First-principles data

amorphous phase of InGaZnO4 (270 K/ps quench), O vacancy holding one H (charge 0; as H on metal; the missing O was bonded to 1 In, 1 Ga and 1 Zn; nearest metals Ga at 1.3 Å, Zn at 2.2 Å, In at 2.3 Å, In at 3.1 Å and Ga at 3.5 Å) / r2SCAN (remark: not checked against measurements; a learned potential made the glass; it may ionize in a larger cell; this form is never the stable one in HSE06) / overall ESR hyperfine broadening from In, Ga and H nuclei (standard deviation σ): 70.1 mT / residual In, Ga and H hyperfine-induced ESR width without the dominant nucleus (SD of the full spectrum about its centre): 32.7 mT / normalized participation ratio of the spin density (~170-atom cell): 0.045
amorphous oxide with a metal composition of In:Ga:Zn = 1:3:6, O vacancy holding one H (charge 0; as H on metal; the missing O was bonded to 1 Ga and 3 Zn; nearest metals Zn at 1.8 Å, Zn at 2.0 Å, Ga at 2.2 Å, Zn at 2.5 Å and Zn at 3.2 Å) / LAK on r2SCAN geometries (remark: not checked against measurements; a learned potential made the glass; this form is never the stable one in HSE06) / overall ESR hyperfine broadening from In, Ga and H nuclei (standard deviation σ): 93.5 mT / residual In, Ga and H hyperfine-induced ESR width without the dominant nucleus (SD of the full spectrum about its centre): 8.4 mT / normalized participation ratio of the spin density (~150-atom cell): 0.041